| Crystal | Space group | Theory | Result |
|---|---|---|---|
| scandium ruthenium silicide Sc₃RuSi₃ | Pnma, no. 62 | r²SCAN | elastic stiffness C44 90.5 GPa; elastic stiffness C55 94.6 GPa; elastic stiffness C66 84.6 GPa |
| LaRh2AsP | P4/nmm | r²SCAN | elastic stiffness C11 246 GPa; elastic stiffness C12 94.5 GPa; elastic stiffness C13 109 GPa; elastic stiffness C33 238 GPa; elastic stiffness C44 76.4 GPa; elastic stiffness C66 57.7 GPa |
| buetschliite (K₂Ca(CO₃)₂) | - | r²SCAN | elastic stiffness C11 129 GPa; elastic stiffness C12 41.2 GPa; elastic stiffness C13 32.6 GPa; elastic stiffness C33 54.4 GPa; elastic stiffness C44 13.6 GPa; elastic stiffness C14 -5.0 GPa |
| scandium zinc aluminum germanide Sc₃ZnAl₃Ge₂ | P-62m, no. 189 | r²SCAN | elastic stiffness C11 172 GPa; elastic stiffness C12 63.3 GPa; elastic stiffness C13 56.3 GPa; elastic stiffness C33 172 GPa; elastic stiffness C44 71.3 GPa |
| BaAg(SeO3)2 | C2/c | r²SCAN | elastic stiffness C44 29.7 GPa; elastic stiffness C55 11.4 GPa; elastic stiffness C66 9.0 GPa; elastic stiffness C15 1.8 GPa; elastic stiffness C25 7.7 GPa; elastic stiffness C35 7.2 GPa |
| YbFeGe | C2/m | r²SCAN | elastic stiffness C44 52.3 GPa; elastic stiffness C55 21.7 GPa; elastic stiffness C66 26.2 GPa; elastic stiffness C15 6.0 GPa; elastic stiffness C25 10.5 GPa; elastic stiffness C35 -4.6 GPa |
| BaSrMgSb2 | Cmc21 | r2SCAN+rVV10 | elastic stiffness C44 16.7 GPa; elastic stiffness C55 28.1 GPa; elastic stiffness C66 34.2 GPa |
| intermetallic Ca₃In₃Ga | C2/m, no. 12 | r²SCAN | elastic stiffness C11 78.9 GPa; elastic stiffness C12 26.0 GPa; elastic stiffness C13 19.4 GPa; elastic stiffness C22 52.5 GPa; elastic stiffness C23 37.8 GPa; elastic stiffness C33 68.2 GPa |